## BaCa$_2$Mg [P4/mmm], In$_{\mathrm{Mg}}$ defect, 1 in 8
r²SCAN results
substitution energy: -1.11 eV

## YAgAl [P-6m2]
MACE-MPA-0 (machine-learned potential) results
volume: 22.0 Å³ per atom

## chalcopyrite copper gallium diselenide, Ru$_{\mathrm{Cu}}$ defect, 1 in 10
N12 results
calculated gap between filled and empty levels: 0.000 eV

## (100) Rb$_2$KOCl surface [Cmcm], 8.2 Å film
vdW-DF3-opt2 results
remark: doubtful: it includes the strain energy of another functional's geometry
surface energy: 0.37 J/m²

## Mg3ZnO4 [P4/nmm], (100) surface, 7.5 Å film
GGA-PBEsol results
ionization energy: 4.36 eV

## CaCo$_5$Zn$_7$ [C2]
HSEsol results
density of states within about 0.4 eV of the Fermi level: 0.270 states/eV per atom
spin polarisation near the Fermi level: 3.53 %
largest spin moment on one atom: 2.053 μB

## (11$\bar{2}$0) CoPdCuSn surface [P3m1], 5.8 Å film
HSE06 results
magnetic moment: 0.48 μB per atom

## LaPd$_4$Sn$_6$ [I$\bar{4}$2m]
BEEF-vdW results
remark: doubtful: it includes the strain energy of another functional's geometry
formation energy: -0.45 eV per atom

## (11$\bar{2}$0) Ti$_2$Nb$_2$C$_3$N surface [R$\bar{3}$m], 4.6 Å film
HSE06 results
work function: 3.84 eV

## Bi2Sb2STe5 [P2/m], sheet, 2 layers
rVV10 results
cleavage energy: 0.43 J/m²

## (100) CaYZn$_4$ surface [Immm], 6.6 Å film
LDA results
remark: doubtful: it includes the strain energy of another functional's geometry
surface energy: 1.31 J/m²

## (001) CsVSe$_2$ surface [C2/c], 8.0 Å film
r²SCAN results
mean distance to the nearest neighbour: 2.697 Å
distance between the film's outermost nuclei: 7.307 Å
shortest distance between two atoms: 2.253 Å

## Pt$_3$Ni$_4$ [R$\bar{3}$m]
r²SCAN results
volume: 13.0 Å³ per atom

## NiSiO3 [C2/c], neutral O vacancy (site 1 of 3), 40-atom cell
DD-RSH-CAM results
largest spin moment on one atom: 1.861 μB

## Mn$_2$NiAl$_3$ [P4/mmm]
HISS results
density of states within about 0.2 eV of the Fermi level: 0.285 states/eV per atom
spin polarisation near the Fermi level: -24.48 %
largest spin moment on one atom: 3.752 μB

## Ni$_5$In$_3$Sn$_2$ [Cmcm]
HISS results
density of states within about 0.4 eV of the Fermi level: 0.270 states/eV per atom

## Ag9Ga2Sn [P4/mmm], Cd substituting for Ag (site 2 of 4), 1 in 18
LAK results
remark: doubtful: it includes the strain energy of another functional's geometry
substitution energy: -0.08 eV

## MnAuSe$_4$ [P2/m]
PET-OMat-S (machine-learned potential) results
bulk modulus: 28 GPa

## Ca$_4$PtAu, film with its surfaces parallel to the (001) planes, about 11 Å thick (on the ordered crystal's own axes), with Eu for the outermost Ca
r²SCAN results
magnetic moment: 0.63 μB per atom

## Sc$_4$TaP$_4$N [Immm]
vdW-DF2 results
remark: doubtful: the cell and its end members may not have kept one structure
energy of mixing from Sc4TaN5 and Sc4TaP5 in the Immm structure: 153.6 meV/atom

## CaGa$_4$O$_7$ [C2/c], Ir$_{\mathrm{Ga}}$ defect (site 2 of 2), 1 in 8
HSE06 results
lattice constant a: 13.16 Å
lattice constant b: 9.023 Å
lattice constant c: 5.716 Å
mean distance from the doped site to its 4 nearest neighbours: 1.955 Å
change in volume per atom: 0.713 %

## (110) LaBrI$_2$ surface [P2$_1$/m], 11.6 Å film
r2SCAN+D4 results
remark: doubtful: it includes the strain energy of another functional's geometry
surface energy: 0.32 J/m²

## Zr$_3$RuFe$_2$ [P4/mmm]
GGA-PBEsol results
transverse speed of sound in a polycrystal: 2.816 km/s
elastic Debye temperature: 374.5 K

## (001) Sr$_2$ZnO$_3$ surface [C2/c], 5.9 Å film
r²SCAN results
ionization energy: 4.49 eV